r²SCAN+rVV10 run on chalcopyrite InGaP2, face: (0 0 1) finished: area fraction of {001} facets in the Wulff shape = 0.0 %
r2SCAN run on Li2Ni2B [P4/mbm], face: (0 0 1) (remark: with most of the surface rearranged) finished: area fraction of {001} facets in the Wulff shape = 49 %
r²SCAN+rVV10 run on W3Ge [I4/mmm], face: (0 0 1) finished: area fraction of {001} facets in the Wulff shape = 51 %
r2SCAN run on Ti4WMoBi2 [P4/mmm], face: (0 0 1) finished: area fraction of {001} facets in the Wulff shape = 44 %
r2SCAN run on CuMg4O5 [I4/mmm] finished: area fraction of {001} facets in the Wulff shape = 31 %
r²SCAN+rVV10 run on Zn2SeS [P-4m2] finished: area fraction of {001} facets in the Wulff shape = 0.0 %
r2SCAN run on Ti4O4N [I4/m], face: (0 0 1) finished: area fraction of {001} facets in the Wulff shape = 24 %
r²SCAN+rVV10 run on MgCdSn2As4 [I-4] finished: area fraction of {001} facets in the Wulff shape = 1 %
r²SCAN+rVV10 run on Al2SiSe [P-4m2], face: (0 0 1) finished: area fraction of {001} facets in the Wulff shape = 3 %
r2SCAN run on beta-PbO2 [P42/mnm] finished: area fraction of {001} facets in the Wulff shape = 0.0 %
r2SCAN run on Hf5H4S2 [I4/mmm], face: (0 0 1) finished: area fraction of {001} facets in the Wulff shape = 78 %
r2SCAN run on ThCu4Al8 [I4/mmm], face: (0 0 1) finished: area fraction of {001} facets in the Wulff shape = 1 %
r2SCAN run on α-AlF3 [R-3c], face: (0 0 1) finished: area fraction of {001} facets in the Wulff shape = 0.0 %
r²SCAN+rVV10 run on TlInP2 [P-4m2], face: (0 0 1) finished: area fraction of {001} facets in the Wulff shape = 0.0 %
r²SCAN+rVV10 run on Al2SbAs [P-4m2] finished: area fraction of {001} facets in the Wulff shape = 0.0 %
r2SCAN run on Y2TiN2Se2 [I41/acd], face: (0 0 1) finished: area fraction of {001} facets in the Wulff shape = 75 %
r²SCAN+rVV10 run on Cs3PbCl7 [P4/mbm] finished: area fraction of {001} facets in the Wulff shape = 0.0 %
r2SCAN run on Th2TiC2Se2 [I4/mmm], face: (0 0 1) finished: area fraction of {001} facets in the Wulff shape = 67 %
r2SCAN run on K2La2Ti3O10 [I4/mmm], face: (0 0 1) finished: area fraction of {001} facets in the Wulff shape = 70 %
r²SCAN+rVV10 run on NaAl3As2Te2 [P-4m2], face: (0 0 1) (remark: with most of the surface rearranged) finished: area fraction of {001} facets in the Wulff shape = 54 %
r²SCAN+rVV10 run on CaMgBi [I4/mmm] finished: area fraction of {001} facets in the Wulff shape = 32 %
r2SCAN run on Th4Te5 [I4/m], face: (0 0 1) finished: area fraction of {001} facets in the Wulff shape = 25 %
r2SCAN run on rutile VO2, face: (0 0 1) finished: area fraction of {001} facets in the Wulff shape = 0.0 %
r2SCAN run on Sc3Ni7B2 [P63/mmc], face: (0 0 1) finished: area fraction of {001} facets in the Wulff shape = 7 %